Formula, Space group, Case, measured, Functional, Remark, Energy of formation [eV/atom]
Bi2TeSe2, C2/m, -, Bi2TeSe2 (R-3m): formation enthalpy = -128 kJ/mol, PBE+D3(BJ), -, -0.3
MgCoF4, Cmmm, -, -, DFT-PBEsol, -, -2.6
SnSSe, Cm, "atomically thin sheet, thickness 1 layer", -, PET-OMat-S+D3(BJ) (machine-learned potential), -, -0.4
Pb4SOSeTe, P2/m, -, -, MACE-MPA-0 (machine-learned potential), -, -0.5
Hf3MoW2N6, P-62m, -, -, vdW-DF-C09, doubtful: it includes the strain energy of another functional's geometry, -1.3
Hf3S3Te2Se, P31m, -, -, PET-MAD-S 1.6 (machine-learned potential), doubtful: it includes the strain energy of another functional's geometry, -1.5
RhSb2Se8, P-1, -, -, revPBE, doubtful: it includes the strain energy of another functional's geometry, 0.0
CuAlSnO4, Imma, -, -, SevenNet-0 (machine-learned potential), -, -1.7
MgY2NiAg, Cmmm, -, -, DFT-PBE, -, -0.4
K4TaNb3S12, R3m, -, -, AM05, doubtful: it includes the strain energy of another functional's geometry, -1.0
Zr2V2S3Se5, -, atomically thin sheet, -, PET-OMat-S (machine-learned potential), -, -1.1
InAlGa2O6, R3, -, -, revPBE, doubtful: it includes the strain energy of another functional's geometry, -1.8
AgBa3N, P63/mmc, -, -, PET-OMAD-S (machine-learned potential), -, -0.3
Ti2HfVGe4Si4, C222, -, -, DFT-PBEsol, -, -0.5
molybdomenite (PbSeO3), -, "atomically thin sheet, thickness 1 layer", -, rev-vdW-DF2, -, -1.0
Zr2Ti2S5Se3, -, atomically thin sheet, -, PBE+SOC, doubtful: it includes the strain energy of another functional's geometry, -1.4
Mg2Cd2SeTe3, Cm, -, -, PBEsol+D3(BJ), doubtful: it includes the strain energy of another functional's geometry, -0.6
CuAgTi3TeP6O24, R3, -, -, MACE-MPA-0 (machine-learned potential), -, -2.3
orthorhombic CsPbBr3, -, -, -, PW91, doubtful: it includes the strain energy of another functional's geometry, -1.4
H4CdZnO4, P2/m, -, -, rev-vdW-DF2, -, -1.1
Ni3IrSi4, Pm, -, -, SCAN, doubtful: it includes the strain energy of another functional's geometry, -0.6
ZrSnSe4, P2/m, -, -, PBE+D3(BJ), -, -0.8
GaAl3Sb4, Amm2, -, -, r2SCAN+D3(BJ), doubtful: it includes the strain energy of another functional's geometry, -0.2
GaPSe4, I-4, -, -, PET-OMat-S (machine-learned potential), -, -0.3